Calculated properties

compound, space group, case, method, remark, result
Zr-O hydrolysis step in acidic wet etching of ZrO2 (modeled by the ZrF3-OZr(OH)3 cluster) with aqueous H3O⁺, -, "3 additional explicit water molecules, 1 M etchant, hydrolysis", ωB97M-V/C-PCM//B3LYP-D4, "this method missed its lab check; the metal has fewer neighbors than in many solids, so may react far more easily than its film; the metal may hold too few waters; ωB97M-V's barriers on metals are below measured ones; forms with a further bridge, which can be much lower, were left out", Δ‡G at 25 °C (greatest increase from the reactants or any preceding local minimum) 65.9 kJ mol⁻¹; per-bond log10 TST rate (rate in s⁻¹) for 1 M etchant at T = 25 °C 1.3
O vacancy near the interface of ZrO2/SiO2 on the Si(001) substrate, -, "a-ZrO2 region, 4.7 Å from interface 3 (second interface of SiO2 with ZrO2), 3-fold coordinated to Zr", TASK, one site in one model; a metastable level in HSE06; the same calculation in HSE06 missed its lab check, "Et − Ev (+1/0), Si 0.47 eV"
TaN, P-62m, Sn on N's site, PBEsol on r2SCAN geometries, not checked against measurements; may not be converged with the cell's size, dissolution energy of Sn with bulk Sn and N2 as reference states 11.36 eV
NbC, #225, "solute Au atoms, chemical potentials bounded by the elemental phases or spontaneous vacancy formation, competing compounds not considered", r2SCAN meta-GGA, not checked against measurements; this route is in doubt, "equilibrium activation energy for diffusion by the interstitial mechanism, relative to its most stable site (Nb-rich limit) 8.00 eV; equilibrium activation energy for diffusion by the interstitial mechanism, relative to its most stable site (C-rich limit) 7.94 eV"
"initially bare α-quartz SiO2(0001), closed by siloxane bridges, after replacing 2.8 O per nm² by S", -, 1.44 nm² cell, r2SCAN+rVV10, from a provisional projection, "initial mean ICOHP of the Si–O back bonds that survive modification, for surface Si that ends up lifted and bonded to 2 added S -9.14 eV; average ICOHP of the intact Si–O back bonds after modification for a lifted surface Si atom bonded to 2 added S -8.11 eV"
dissociation of adsorbed SiI2OH into adsorbed SiI2 and OH on Si-terminated hexagonal MoSi2(10-11), -, -, optB88-vdW//rev-vdW-DF2, the same calculation in rev-vdW-DF2 missed its lab check, activation energy from the adsorbed reactant 0.11 eV
BPSG with an atomic ratio B:P:Si = 3:2:14 (modeled as Si28B6P4O75), -, "reaction B-O + H2S → B-SH + H-O of one molecule with one B-O bond, at a single typical bond 1.38 Å long, where the attacked boron has 3 B–O bonds and the leaving oxygen has 1 O–B and 1 O–P bonds 142° apart", rev-vdW-DF2 on r2SCAN+rVV10 geometries, the same calculation in r2SCAN+rVV10 missed its lab check on reaction energies; the glass is a bond-switching model, "ΔE_rxn (vs. free molecule + empty glass, negative = favourable) 0.90 eV"
amorphous Ga2O3, -, "O atom (bonded to 3 Ga at 1.83 to 1.91 Å) (the highest in coupling of 5 such), defect-free, quenched sample 5", HSE06 on r2SCAN geometries, such values missed their lab check; a learned potential made the glass, ¹⁷O quadrupole coupling C_Q (eQV_zz/h) 6.55 MHz
gas-phase protonolysis TS for TaBr2I3 + HI → TaBrI4 + HBr, -, singlet-state reaction, ωB97X-D3(BJ), -, H···Br separation in the nascent bond 1.74 Å; Mayer bond order (MBO) of the H–Br bond being formed 0.39
the reaction MoO2(acac)2* → MoO2(acac)* + acac* on Mo(321) precovered with 7.8 O per nm², -, "1.67 nm² cell, acac: acetylacetonate", rev-vdW-DF2, DFT didn't follow the whole path, "Mo-O separation at the saddle point for the dissociating bond 2.06 Å; abs(ν_imag) at the TS, rigid slab 116 cm⁻¹; net QTAIM charge on the adsorbate in the transition state -1.68 e; ΔE_ZPE‡ for the forward reaction -0.05 eV"
alpha-Al2O3, -, "complex of a Ga atom occupying an Al lattice site and a C atom occupying an Al lattice site, charge +2, spin 1/2, about C1 symmetry, nucleus: O with 3 Al at 1.77 to 1.87 Å, 2.74 Å from the atom with the most spin", PBEsol on HSE06 geometries, -, isotropic ¹⁷O HFCC -2.76 MHz; ¹⁷O anisotropic HFCC A_aniso (A∥ = A_iso + 2A_aniso) -6.73 MHz; ¹⁷O nuclear quadrupole coupling e²Qq/h 3.57 MHz; N↑ − N↓ in the atom's Voronoi cell 0.041 electrons
bare Ru(0001), -, "band of the bend of CH bonded to two C and Ru (the 4th highest in wavenumber of 4 such; 2 modes per cell) at the reacting site after the step Cu(acac)2 → Cu(acac)* + acac*, 1.0 nm² cell", r2SCAN+rVV10, such values missed their lab check in r2SCAN+rVV10; the product may have lower forms, intensity-weighted ⟨ν̃_harm⟩ 837 cm⁻¹
AlN(11-20) (clean surface), -, "reaction GaCl3(g) → GaCl2* + Cl* (dissociative adsorption; GaCl2 goes to the Al atom and Cl to the N atom) at two bonded surface atoms (bare Al and bare N), 1.07 nm² supercell", rev-vdW-DF2//r2SCAN+rVV10, r2SCAN+rVV10 missed its lab check on barriers; other bonds change too, activation energy of the backward reaction 0.40 eV
fluorinated monoclinic HfO2(-111) with a surface F density of 18.3 × 10¹⁴ cm⁻², -, "surface Hf atom (bonded to 4 F and 4 O; 2.2 Å below the adsorbate-free surface's top heavy atom) beside intact adsorbed H2S, adsorption density 0.76 nm⁻²", r2SCAN ΔSCF on r2SCAN+rVV10 geometries, "its lab check passed, but had no case like this; the surface is metastable, as it has a lower form; its calibration, in a metal, may not carry over; a bond of the surface opens; less sure for a transition metal in a compound", BE(Hf 4f7/2) relative to E_vac of the surface prior to adsorption (single-line experimental calibration) 24.81 eV
H transfer to the surface (SiH2I2* → SiHI2* + H*) on the Si-terminated (112) slab of tetragonal WSi2 with a preadsorbed O layer of 12.9 atoms nm⁻², -, surface cell area 1.24 nm², rev-vdW-DF2, not checked against measurements; the surface itself rearranges; it may split as it lands; may include a further rebuilding of the surface, "energy change of the surface reaction, each species adsorbed on its own -0.26 eV"
V_O–N pair near the amorphous Al2O3/β-Ga2O3(-201) heterointerface, -, site 1.1 Å deep in the β-Ga2O3 layer from interface 1, r2SCAN meta-GGA, one site in one model; the same calculation in HSE06 missed its lab check, Fermi-level position of the +1/0 charge-state crossover above the β-Ga2O3 VBM 0.48 eV; Fermi-level position of the 0/-1 charge-state crossover above the β-Ga2O3 VBM 2.16 eV
reaction AlH3(N(CH3)3)* → AlH2(N(CH3)3)* + H* on Al/Ir-terminated IrAl(110) precovered with 15.6 Ir per nm², -, surface cell area 1.02 nm², harmonic transition-state theory on r2SCAN+rVV10//rev-vdW-DF2, "the same calculation in rev-vdW-DF2 missed its lab check on clean surfaces' barriers; may be too fast, as any rise to the separated fragments isn't counted", common logarithm of the reaction probability per molecule striking the surface from the gas at 300 °C 0.0
gas-phase ligand exchange Sn(N(CH3)2)4 + SiH2Cl2 → Sn(N(CH3)2)3Cl + SiH2ClN(CH3)2, -, -, ωB97M-V//ωB97X-D3(BJ), not checked against measurements, enthalpy of reaction at 298 K -77.1 kJ mol⁻¹; Gibbs free energy change for the reaction at 100 °C and 1 bar -83.5 kJ mol⁻¹; Gibbs free energy change for the reaction at 200 °C and 1 bar -85.3 kJ mol⁻¹; Gibbs free energy change for the reaction at 300 °C and 1 bar -87.0 kJ mol⁻¹; Gibbs free energy change for the reaction at 400 °C and 1 bar -88.7 kJ mol⁻¹
shorted metal-ferroelectric-metal structure of Pca2_1 HfO2(001) with Mo(110) as top and bottom electrodes, -, "8 cation planes thick, bcc Mo strained to fit the film, abrupt single-domain model, polarization counted from cubic fluorite, with 1/2 O removed for each outermost cation at its top interface", TASK on r2SCAN+rVV10 geometries, "not checked against measurements; such voltages were far off in lab checks, mostly with the wrong sign", built-in potential at zero displacement field (top minus bottom electron barrier) -0.87 V
aqueous cleavage of the Sb-O bond of Sb(OH)2-OSb(OH)2 (a cluster model of the native oxide of a III-V compound of Sb) by acid hydrolysis with H3O⁺, -, "3 extra explicit H2O, [etchant] = 1 M, associative pathway", PBE0-D3(BJ)/SMD//B3LYP-D4, "this method missed its lab check; probably too high, as the hydronium must stay beside the bond", free energy of the pre-reaction complex with respect to the isolated reactants at 25 °C 11.0 kJ mol⁻¹
MoF6* → MoF5* + F* step on Si-terminated Mo3Si(110) at a CH3 precoverage of 5.9 nm⁻², -, surface cell area 1.35 nm², RPBE//rev-vdW-DF2, "the layer rearranges into a higher form than its reference, and a lower one may exist; any barrier to entering the layer is left out; DFT didn't follow the whole path", TS energy vs. gas-phase reactant 1.21 eV
initially adsorbate-free p(2×2) asymmetric-dimer Si(100) slab with F added at an areal density of 13.5 nm⁻², -, "one impact of a neutral 25 eV Ne atom, perpendicular incidence, aimed 0.1 Å off the highest Si atom, path 1.30 Å from F (0.8 Å above the top) and 1.50 Å from F (0.6 Å above the top), substrate at 0 K, at maximum force on the projectile", r2SCAN molecular dynamics, "one trajectory, not a mean", "force on the bombarding species 48.5 eV/Å; d(projectile–nearest Si) 1.20 Å; depth of the incident particle beneath the highest host atom (negative when above) -1.09 Å; E_kin,proj 2.91 eV"
wurtzite GaN, P63mc, "B on Ga's site next to Li on Ga's site, net spin 1 μB at charge +1 and 0 μB at charge 0, in a metastable form at charge 0", HISS, "the same atoms are lower as another defect; from an extrapolated curve; such barriers missed their lab check, and real ones can be far lower", classical barrier for hole capture at charge state 0 (configuration-coordinate diagram) 0.12 eV
Zr(N(CH3)2)3Cp adsorbed on Al-terminated D023-ZrAl3(110), -, -, RPBE//rev-vdW-DF2, the same calculation in rev-vdW-DF2 missed its lab check, "ΔEf (reference: Zr(N(CH3)2)3Cp gas) 0.44 eV; formation energy taking Zr(s), CH4(g), NH3(g) and H2(g) as the reference states 11.85 eV"